First-principles data

crystal	symmetry	system	theory	remark	result
beta-Si3N4	P63/m	C on Si's site next to Hf on Si's site, charge -2, C1 symmetry, local vibrational mode: the 2nd highest of 2, mainly a stretch of N-C	r2SCAN	-	harmonic wavenumber 1249 cm-1; harmonic wavenumber (¹³C in place of ¹²C at the defect's C) 1225 cm-1; harmonic wavenumber (¹⁵N in place of ¹⁴N at an N 1.38 Å from the defect's C) 1233 cm-1
substitutional Sb at the Cu site 3.5 Å below the Al-terminated θ-CuAl₂(001) surface	-	-	r²SCAN+rVV10 on rescaled rev-vdW-DF2 geometries	the same calculation in rev-vdW-DF2 missed its lab check on pure metals	substitution energy (Sb taken from gaseous SbH3 minus 3/2 H2, Cu returned to solid Cu) 1.33 eV
titanium impurity at the CSL Σ3 (112)[11̄0] symmetric tilt boundary in face-centred cubic copper	-	areal solute density 1/0.63 nm⁻²	RPBE	only its sign in r2SCAN was checked against measurements	Rice-Wang change in the work of separation per solute atom (negative if embrittling) (solute left where the cleavage finds it) 0.40 eV
Nb(110) at a terrace loading of 0.8 Cl/nm²	-	etch step *Nb + *Cl → NbCl(g) (the Nb is an adatom, and takes Cl from the terrace), 1.23 nm² supercell	rev-vdW-DF2//r²SCAN+rVV10	not checked against measurements; its electronic state is in doubt	reaction energy (to the adsorbed products, before desorption) 0.20 eV
the gas-phase dissociation AgCl(C2H4)⁺ → AgCl + C2H4⁺	-	-	ωB97M-V//ωB97X-D3(BJ)	not checked against measurements	dissociation energy at 0 K 1.88 eV
TMS-functionalized α-cristobalite SiO₂(101) with 2.4 O-TMS and 2.4 OH per nm²	-	surface Si atom (bonded to O and 2 C, and to O of the adsorbate; 1.3 Å below the adsorbate-free surface's top heavy atom) beside reacted CO2 (turned into C2H3O2 (with CH3 from the slab, on Si)), θ = 0.61 nm⁻²	r²SCAN+rVV10	one of several forms of this termination; other products may be lower	bond length Si-O 1.64 Å; bond length Si-C 1.85 Å; bond length Si-O (to the adsorbate) 1.71 Å
low-density amorphous InGaZnO₄ (5.24 g/cm³)	-	O atom (neighbours Ga at 1.81 Å (which has 4 O), Zn at 1.86 Å (4 O), In at 2.07 Å (6 O)), defect-free, melt-quenched sample 1, broadened by 1 eV, energy scale aligned to the experimental peak of ZnO	LAK with a full core hole on r²SCAN geometries	not checked against measurements; a learned potential made the glass	peak cross-section of the O K-edge absorption (1st of 2 peaks) 1.23 Mb; peak cross-section of the O K-edge absorption (2nd of 2 peaks) 0.71 Mb
fcc Ag(111) / fcc Cu(111) interface	-	bottom layer named first, 3:4 surface-cell coincidence, residual strain ≤ 0.3%, close-packed rows at 30° to those of the preceding crystal	RPBE	the same calculation in r2SCAN missed its lab check; an idealized interface	work of adhesion (between the lower Ag and the upper Cu) 1.32 J/m²
NH₃ on Si-terminated RhSi(011) (MnP prototype, axes b < a < c)	-	-	rev-vdW-DF2	this method missed its lab check on binding energies	harmonic free energy of adsorption at 10 Pa (200 °C) -0.01 eV; harmonic free energy of adsorption at 10 Pa (300 °C) 0.21 eV; harmonic free energy of adsorption at 10 Pa (400 °C) 0.43 eV
SiF(CH₃)₃* dissociation to Si(CH₃)₃* + F* at the (110) surface of molybdenum	-	-	harmonic transition-state theory on RPBE//rev-vdW-DF2	the reactant is unbound in this method, so this means little	log10 of the forward rate constant in s⁻¹ (200 °C) -0.5; log10 of the forward rate constant in s⁻¹ (300 °C) 1.5; log10 of the forward rate constant in s⁻¹ (400 °C) 2.9
gas-phase ligand exchange Cu(hfac)(vtms) + AlH3 → CuH(vtms) + AlH2(hfac)	-	hfac: hexafluoroacetylacetonate, vtms: vinyltrimethylsilane, SiC5H12	ωB97X-D3(BJ)	-	transition-state entropy at 298 K and 1 bar (relative to the separated reactants, singlet path, step 2 of 2) -173.9 J/(mol K); zero-point contribution to the transition-state enthalpy (relative to the separated reactants, singlet path, step 2 of 2) 14.3 kJ/mol
WO₂Cl* dissociation to WOCl* + O* at the (110) surface of tungsten	-	-	rev-vdW-DF2	this method puts whole depositions too far uphill	reaction energy (each species adsorbed separately) -0.89 eV